Calculated properties

reaction Ti(N(CH3)2)4(g) + 2/3 Si3H8(g) → TiSi2(s) + 2 HN(CH3)2(g) + 2 CH3NCH2(g) + 8/3 H2(g) / ωB97M-V with measured sublimation enthalpies and rev-vdW-DF2's formation energy of the solid (remark: this method missed its lab check) / reaction enthalpy at 298 K: 0.97 eV
reaction Cu(hfac)(cod)(g) + 8/3 NH3(g) → Cu(s) + cod(g) + 3/2 C2H2(g) + 2 CO(g) + 4/3 N2(g) + 6 HF(g), cod: 1,5-cyclooctadiene, hfac: hexafluoroacetylacetonate / ωB97M-V with measured sublimation enthalpies (remark: this method missed its lab check) / reaction enthalpy at 298 K: 3.03 eV
reaction 6 Al(CH3)3(g) + 1/2 [ScI3]2(g) → Al3Sc(s) + 3 AlI(g) + 18 CH3(g) / CCSD(T) with measured sublimation enthalpies and rev-vdW-DF2's formation energy of the solid / reaction enthalpy at 298 K: 35.27 eV
reaction Co(acac)2(g) + 2/3 Si3H8(g) → CoSi2(s) + 6/5 CH2CCCCH2(g) + 4 CO(g) + 109/15 H2(g), acac: acetylacetonate / ωB97M-V with measured sublimation enthalpies and rev-vdW-DF2's formation energy of the solid (remark: this method missed its lab check) / reaction enthalpy at 298 K: 7.24 eV